Simulation summary

Q: What does PBE0-D3(BJ) give for the gas-phase reaction Pd(mmp)2 → Pd(mmp) + mmp (mmp: 1-methoxy-2-methyl-2-propoxo) (remark: not checked against measurements)?
A: The bond dissociation enthalpy at 298 K is 298.5 kJ/mol and the reaction entropy at 298 K and 1 bar is 245 J/(mol K).

Task: estimate the r2SCAN+rVV10 result for the band of the Al-N stretch of NH2 bonded to Al and Hf (mixed with the motion of the slab's own bonds; one mode per cell) at the reacting site after the step N-H* + Hf(NMe2)4 → N-Hf(NMe2)3* + HNMe2 on AlN(10-10) passivated with one NH₂ group on every outermost Al and one H atom on every outermost N (supercell cross-section 0.9 nm²) (remark: not checked against measurements; noisy force constants; the product may have lower forms).
Answer: infrared intensity (per cell, field normal to the surface) 19 km/mol

Q: What does RPBE on rescaled rev-vdW-DF2 geometries give for Si_Ti in γ-TiAl(110) (Al termination, site depth 4.2 Å) (hkl relative to the axes of the 4-atom unit cell) (remark: the same calculation in rev-vdW-DF2 missed its lab check on pure metals)?
A: The substitution energy (Si taken from solid Si, Ti returned to solid Ti) is 0.04 eV.

Q: What does ωB97M-V/C-PCM//B3LYP-D4 give for Ge–Si bond cleavage in Ge(SiH₃)₂(OH)-SiH₃ (a cluster model of SiGe) by OH⁻ in aqueous solution (microsolvated by 3 additional H2O, c(etchant) = 1 mol/L, direct path without an adduct) (remark: this method missed its lab check; no saddle was found, so a constrained structure stands in for it)?
A: The Gibbs energy of the first transition state relative to the separated reactants (Ge-O forms, Ge-Si breaks and H transfer, 25 °C) is 84.3 kJ/mol.